A neutral C interstitial in LuNi2B2C (I4/mmm) (30-atom cell) was studied in LDA, where its largest displacement of a host atom equals 0.114 Å.
A neutral Cu interstitial in ordered Sn₀.₅Ge₀.₅S₁.₅Se₀.₅ (C2/m, monoclinic) (24-atom simulation cell) was studied in LDA, where its largest displacement of a host atom equals 0.196 Å.
Within PBE, a neutral native Sb interstitial in CuAu-ordered GaSb₀.₅As₀.₅ (P4̄m2, tetragonal) (32-atom simulation cell) is found to have a largest displacement of a host atom of 1.506 Å.
Within PBE+D3(BJ), a neutral H interstitial in 1T-HfSe₂ (27-atom supercell at +0.8% (0001) epitaxial strain) is found to have a largest displacement of a host atom of 0.158 Å.